Calculated properties

crystal, space group, theory, remark, magnetic moment per atom [Bohr magnetons per atom]
Mn6ScSi6, #191, r²SCAN, -, 0.00
InPd2Y, #225, r²SCAN, -, 0.00
N5Tm4Zr, #12, r²SCAN, 4f moments left out, 0.00
TiC, Pm-3m, r²SCAN, the magnetic order is undecided, 0.32